Computed values

When the recoil ejection of TiCl3 from the surface of initially bare TiN(100) surface with N replaced by 3 Cl (5.6 per nm²) (simulated at 0 K in a 0.71 nm² cell, one trajectory: TiCl₃ (2 Ti-Cl bonds to the surface, Ti 1.39 Å below the highest atom) kicked as a whole along the outward normal with 0.7788 eV, the departing fragment being the kicked atoms plus any ligands held on them, less any that have broken away) is calculated with r2SCAN molecular dynamics (remark: may be off, as the trajectory didn't conserve energy well), the greatest force pulling the departing fragment back is 1.57 eV/Å and the rise of the departing fragment at the greatest force is 0.36 Å.
We ran r2SCAN molecular dynamics on the recoil ejection of MoH from the surface of initially clean Mo(110) with 10.7 H atoms added per nm² (outward normal recoil on the MoH moiety as a whole, bridging ligands shared with neighbours included, surface coordination 10 Mo-Mo/2 Mo-H/2 H-Mo, Mo 1.06 Å down from the highest atom, 0.84 nm² surface cell, 0 K, 8.915 eV, one trajectory, ejecta defined as the kicked atoms with ligands still bound, less any that have separated) and found that its greatest force pulling the departing fragment back is 3.44 eV/Å and its rise of the departing fragment at the greatest force is 0.48 Å.